Calculated properties

1. Au$_2$ZnSnTe$_4$ (I$\bar{4}$2m, no. 121), Bi atom occupying a Sn lattice site (BiSn), 1 in 4: DFT-PBEsol ΔE$_{sub}$ 0.56 eV